Calculated properties

(2×1) phase of H-covered Si(001), band of the antisymmetric B-H stretch of BH2 bonded to two Ge (one mode per cell) at the reacting site after the step BH3(g) + H* → BH2* + H2(g) (at a surface Ge atom next to Ge), simulation cell of 2.4 nm²; r²SCAN+rVV10 (remark: the product may have lower forms); wave number (harmonic): 2588 cm⁻¹; Morse estimate of the anharmonic vibrational wave number: 2485 cm⁻¹; harmonic frequency with H replaced by D: 1936 cm⁻¹
α-cristobalite SiO2(101) surface with 4.9 single silanol groups per nm², band of the rock of CH3 bonded to N (mixed with the antisymmetric deformation of CH3 bonded to N; the highest in wavenumber of 3 such; 2 modes per cell) at the reacting site before the step O-Hf(C5H5)(NMe2)2* → O-HfH(C5H5)(NMe2)* + MeN=CH2 (earlier: HfCp(NMe2)3 binds at O-H and loses NMe2 as HNMe2), simulation cell of 1.6 nm²; r²SCAN+rVV10 (remark: such values missed their lab check in r2SCAN+rVV10); harmonic vibrational frequency (intensity-weighted average): 1279 cm⁻¹
β-Si3N4(0001) with NH2 and NH coverages of 6.0 and 6.0 nm⁻², band of the N-H stretch of hydrogen-bonded NH bonded to two Si (the higher in wavenumber of 2 such; one mode per cell) at the reacting site after the step N-H* + SiMe3Cl → N-SiMe2Cl* + CH4, simulation cell of 1.5 nm²; rev-vdW-DF2 (remark: such values missed their lab check in r2SCAN+rVV10; the product may have lower forms); wave number (harmonic): 3181 cm⁻¹
monoclinic hafnium oxide, F in an interstitial position paired with a Si-for-Hf substitution, charge -1, C1 symmetry, local vibrational mode: the 2nd highest of 4, mainly a stretch of O-Si; PBEsol at r²SCAN's lattice (remark: its lab check passed, but had no case like this); wave number within the harmonic approximation: 1014 cm⁻¹
4H-silicon carbide, O in an interstitial position paired with an O-for-C substitution, 4H polytype, charge 0, C1 but nearly Cs symmetry, local vibrational mode: the highest of 3, an asymmetric Si-O-Si stretch; r2SCAN; wave number within the harmonic approximation: 1122 cm⁻¹; vibrational frequency in the harmonic approximation with both oxygen atoms of the defect as oxygen-18 rather than oxygen-16: 1074 cm⁻¹
HfZrO4 (Pc), interstitial N, polar orthorhombic phase, Hf and Zr in alternate (001) planes, charge 0, at a 3-fold site of O, C1 symmetry, local vibrational mode: the only one, mainly a stretch of O-N; r2SCAN (remark: its lab check passed, but had no case like this); wave number within the harmonic approximation: 1140 cm⁻¹; harmonic frequency ω with nitrogen-15 substituted for the defect's nitrogen-14 atom: 1118 cm⁻¹; harmonic frequency ω with an O atom 1.35 Å away from the defect's N labeled as ¹⁸O instead of ¹⁶O: 1113 cm⁻¹
germanium-I, O in an interstitial position, at the measured lattice, charge 0, C1 but nearly C2 symmetry, local vibrational mode: the 2nd highest of 2; PBEsol; harmonic vibrational frequency (64-site supercell, single k-point): 419 cm⁻¹
hydroxylated α-Al2O3(0001) with a bridging OH density of 15.3 nm⁻², band of the bend of OH bonded to two Al (the highest in wavenumber of 3 such; 8 modes per cell) at the reacting site before the step O-H* + HfI4 → O-HfI3* + HI, simulation cell of 1.4 nm²; PBEsol (remark: such values missed their lab check in r2SCAN+rVV10); harmonic vibrational frequency (intensity-weighted average): 902 cm⁻¹
gaseous CFBr⁻, doublet, anion of: bromofluoromethylene; ωB97X-D3(BJ); ω_1 (harmonic, 3 modes in ascending order): 189 cm⁻¹; ω_2 (harmonic, 3 modes in ascending order): 409 cm⁻¹; ω_3 (harmonic, 3 modes in ascending order): 966 cm⁻¹
hexagonal gallium nitride, O-for-N substitution paired with a Be-for-Ga substitution, charge 0, C3v symmetry, local vibrational mode: the 4th highest of 4, shared by the defect's Be and O, in a phonon gap; r2SCAN (remark: its lab check passed, but had no case like this); wave number within the harmonic approximation: 441 cm⁻¹; ω_harm (¹⁶O→¹⁸O at defect O): 436 cm⁻¹
monoclinic gallium oxide, C-for-O substitution, charge +4, at a 4-fold site of Ga and a 3-fold site of O, C1 symmetry, local vibrational mode: the highest of 3 found about its light atoms; HSE06 at r²SCAN's lattice (remark: its lab check passed, but had no case like this; further local modes may be missing); harmonic vibrational frequency (80-site supercell, single k-point): 1467 cm⁻¹
bare Ru(0001), band of the C-H stretch of CH3 bonded to N (the 2nd highest in wavenumber of 5 such; 4 modes per cell) at the reacting site after the step Hf(NMe2)4 → Hf(NMe2)3* + NMe2*, 1.0 nm² cell; r²SCAN+rVV10 (remark: such values missed their lab check in r2SCAN+rVV10; the product may have lower forms); harmonic vibrational frequency (intensity-weighted average): 2961 cm⁻¹; Morse estimate of the anharmonic vibrational wave number: 2823 cm⁻¹; harmonic frequency with H replaced by D: 2175 cm⁻¹
La2O3(0001) (hexagonal, hydroxylated, 10.0 OH/nm²), band of the bend of OH bonded to three La (mixed with the skeletal bend at OH bonded to three La; antisymmetric La-O stretch of OH bonded to three La; the 6th highest in wavenumber of 6 such; 10 modes per cell), simulation cell of 1.2 nm²; PBEsol (remark: such values missed their lab check in r2SCAN+rVV10; one of several forms of this termination; less sure, as it couples to atoms that were held); harmonic vibrational frequency (intensity-weighted average): 406 cm⁻¹
gaseous IrO2⁺, singlet, cation of: iridium dioxide; ωB97X-D3(BJ); ω_1 (harmonic, 3 modes in ascending order): 164 cm⁻¹; ω_2 (harmonic, 3 modes in ascending order): 1070 cm⁻¹; ω_3 (harmonic, 3 modes in ascending order): 1115 cm⁻¹
gaseous TaO2I⁻, doublet, anion of: iododioxotantalum; ωB97X-D3(BJ); ω_1 (harmonic, 6 modes in ascending order): 76 cm⁻¹; ω_2 (harmonic, 6 modes in ascending order): 115 cm⁻¹; ω_3 (harmonic, 6 modes in ascending order): 172 cm⁻¹; ω_4 (harmonic, 6 modes in ascending order): 311 cm⁻¹; ω_5 (harmonic, 6 modes in ascending order): 893 cm⁻¹; ω_6 (harmonic, 6 modes in ascending order): 959 cm⁻¹
gaseous PFCl2⁻, doublet, anion of: dichlorofluorophosphine; ωB97X-D3(BJ); ω_1 (harmonic, 6 modes in ascending order): 57 cm⁻¹; ω_2 (harmonic, 6 modes in ascending order): 157 cm⁻¹; ω_3 (harmonic, 6 modes in ascending order): 202 cm⁻¹; ω_4 (harmonic, 6 modes in ascending order): 239 cm⁻¹; ω_5 (harmonic, 6 modes in ascending order): 325 cm⁻¹; ω_6 (harmonic, 6 modes in ascending order): 812 cm⁻¹
monoclinic zirconia, N in an interstitial position, charge +2, C1 symmetry, local vibrational mode: the highest of 2; HSE06 at r²SCAN's lattice (remark: its lab check passed, but had no case like this); wave number within the harmonic approximation: 1174 cm⁻¹